Calculated properties

When an As dangling bond, one As, one Ga and one In backbond, near the Al2O3/In0.5Ga0.5As(001) interface with As-terminated In0.5Ga0.5As (1.4 Å into the In0.5Ga0.5As from interface 2, the lower As-terminated (001) face of In0.5Ga0.5As against Al2O3, total charge 0, reaction: among the atoms of As• + H2O, a step that breaks O-H and forms As-H) is calculated with r²SCAN (remark: one path at one site in one model; not checked against measurements), the E_FS relative to neutral DB + H2O(g) is -1.06 eV.

We ran r²SCAN on a Si dangling bond (backed by three Si) near the interface of HfSiO4 on Si(001) (0.6 Å into the Si from interface 1, the upper (001) face of Si against HfSiO4, total charge 0, reaction: Si• + H2O → Si-OH + H) (remark: one path at one site in one model; the released atom ends up bonded, not free; an end point may not be fully relaxed; the path dips below its end; the products have a lower arrangement; not checked against measurements) and found that its E_FS relative to neutral DB + H2O(g) is -0.05 eV.

When a Si dangling bond (backed by three Si) near the interface of HfO2 on Si(001) (0.7 Å into the Si from interface 2, the lower (001) face of Si against HfO2, total charge 0, reaction: Si• + H2O → Si-OH + H) is calculated with r²SCAN+rVV10 (remark: one path at one site in one model; the released atom ends up bonded, not free; an end point may not be fully relaxed; the path dips below its end; not checked against measurements), the E_FS relative to neutral DB + H2O(g) is -1.39 eV.

When a Si dangling bond (backed by two Si and one O) near the interface of SiO2 on Si(001) (1.2 Å into the Si from interface 1, total charge 0, reaction: Si• + H2O → Si-OH + H) is calculated with HISS (remark: one path at one site in one model; the released atom ends up bonded, not free; an end point may not be fully relaxed; not checked against measurements), the E_FS relative to neutral DB + H2O(g) is -0.86 eV.

When a Ge dangling bond back-bonded to three Ge atoms near the GeO2/Ge(001) interface (1.5 Å into the Ge from interface 2, total charge 0, reaction: Ge• + H2O → Ge-OH + H) is calculated with HSE06 (remark: one path at one site in one model; the released atom ends up bonded, not free; an end point may not be fully relaxed; the path dips below its end; not checked against measurements), the E_FS relative to neutral DB + H2O(g) is 1.23 eV.